First-principles data

Calculations on ThBeGa2B (space group I4mm) with r²SCAN yield a mean atomic volume of 15.3 Å3/atom.